Formula & Symmetry & Functional & Calculated band gap Eg [eV] \\
\hline
AlCu₆O₈Cl & R-3m, rhombohedral & HSE & 0.00 \\
HfZnMgO₄ & Imma, orthorhombic & r²SCAN & 3.91 \\
TaLi₂O₃ & Fddd, orthorhombic & HSE & 1.52 \\
V3Fe & Pm-3n & r²SCAN & 0.00 \\